DFT results

Crystal, Space group, Case, Theory, Remark, Highest phonon wavenumber at q = 0 (without LO–TO splitting) [cm^-1]
AcSBr, "P4/nmm, no. 129", -, HSE06, without LO-TO splitting, 252
BaIr2Sb2, I4/mmm, -, r2SCAN, without LO-TO splitting, 204
Na2GeMoN4, I-4, "+1.6% uniaxial strain along [001], other dimensions held", PBEsol, without LO-TO splitting, 954
Cu3AsSe4, "P-43m, no. 215", -, r2SCAN, without LO-TO splitting, 214